Computed values

| formula | space group | case | method | remark | result |
|---|---|---|---|---|---|
| tetragonal BaTiO3 | P4mm | Li on Ba's site | r²SCAN | the perfect host is probably unstable at 0 K | lithium Bader net charge at a total defect charge of +1 0.92 e; lithium Bader net charge at a total defect charge of -1 0.92 e |
| GaAl$_7$N$_8$ | #8 | Li$_\text{i}$ center, an ordered alloy | r²SCAN | - | lithium Bader net charge at a total defect charge of +1 0.84 e |